Calculated properties

r2SCAN meta-GGA run on Y₂CaO₄(311) slab [Fd3̄m] finished: surface formation energy = 1.4 J/m²